Calculated properties

r2SCAN predicts that La₄As₂O₃S₆ [Iba2] has a highest thickness-shear piezoelectric coupling K² of 0.8 %, a maximum e31,f of 0.17 C/m2 and an energy harvesting figure of merit in the optimum orientation of 0.26 GPa. r2SCAN predicts that BaB₄S₇ [Pmn2₁] has a highest thickness-shear piezoelectric coupling K² of 0.5 %, a maximum e31,f of 0.20 C/m2 and an energy harvesting figure of merit in the optimum orientation of 0.45 GPa. r2SCAN gives Ba₂GeSi₃O₁₀ [P2₁] a highest thickness-shear piezoelectric coupling K² of 0.0 %, a maximum e31,f of 0.04 C/m2 and an energy harvesting figure of merit in the optimum orientation of 0.03 GPa. r2SCAN gives ordered Mg₀.₅Hg₀.₅S [P4̄m2] a highest thickness-shear piezoelectric coupling K² of 7.3 %, a maximum e31,f of 0.52 C/m2 and an energy harvesting figure of merit in the optimum orientation of 2.4 GPa. r2SCAN predicts that Ti₃Pt₄Sb₄ [I4̄2m] has a highest thickness-shear piezoelectric coupling K² of 0.8 %, a maximum e31,f of 0.33 C/m2 and an energy harvesting figure of merit in the optimum orientation of 0.56 GPa. r2SCAN predicts that zinc monoxide [P6₃mc] has a highest thickness-shear piezoelectric coupling K² of 9.9 %, a maximum e31,f of 1.01 C/m2 and an energy harvesting figure of merit in the optimum orientation of 11.7 GPa. r2SCAN predicts that K₂NdP₅O₁₅ [Cc] has a highest thickness-shear piezoelectric coupling K² of 1.8 %, a maximum e31,f of 0.23 C/m2 and an energy harvesting figure of merit in the optimum orientation of 0.91 GPa. r2SCAN gives Nd₃Sb₅O₁₂ [I4̄3m] a highest thickness-shear piezoelectric coupling K² of 1.0 %, a maximum e31,f of 0.29 C/m2 and an energy harvesting figure of merit in the optimum orientation of 0.5 GPa. r2SCAN+U and HSE06 gives LaCoIrO₆ [P312] a highest thickness-shear piezoelectric coupling K² of 1.2 %, a maximum e31,f of 0.57 C/m2 and an energy harvesting figure of merit in the optimum orientation of 2.0 GPa. r2SCAN predicts that Ag₂ZnSiS₄ [Pc] has a highest thickness-shear piezoelectric coupling K² of 3.0 %, a maximum e31,f of 0.34 C/m2 and an energy harvesting figure of merit in the optimum orientation of 1.5 GPa. r2SCAN+U and HSE06 predicts that WO(PO₄) [P2₁2₁2₁] has a highest thickness-shear piezoelectric coupling K² of 1.3 %, a maximum e31,f of 0.27 C/m2 and an energy harvesting figure of merit in the optimum orientation of 0.8 GPa. r2SCAN gives huntite-type YGa3(BO3)4 [R32] a highest thickness-shear piezoelectric coupling K² of 11.9 %, a maximum e31,f of 1.59 C/m2 and an energy harvesting figure of merit in the optimum orientation of 25.5 GPa. r2SCAN predicts that Ba₄Nb₂TeO₁₂ [R3m] has a highest thickness-shear piezoelectric coupling K² of 16.1 %, a maximum e31,f of 2.05 C/m2 and an energy harvesting figure of merit in the optimum orientation of 12.1 GPa. r2SCAN gives lithium beryllium silicate [C222₁] a highest thickness-shear piezoelectric coupling K² of 0.6 %, a maximum e31,f of 0.20 C/m2 and an energy harvesting figure of merit in the optimum orientation of 0.62 GPa. r2SCAN+rVV10 and r2SCAN predicts that MgAl₂Te₄ [I4̄2m] has a highest thickness-shear piezoelectric coupling K² of 0.7 %, a maximum e31,f of 0.13 C/m2 and an energy harvesting figure of merit in the optimum orientation of 0.23 GPa. r2SCAN predicts that silver metasilicate [P2₁2₁2₁] has a highest thickness-shear piezoelectric coupling K² of 2.6 %, a maximum e31,f of 0.40 C/m2 and an energy harvesting figure of merit in the optimum orientation of 2.0 GPa.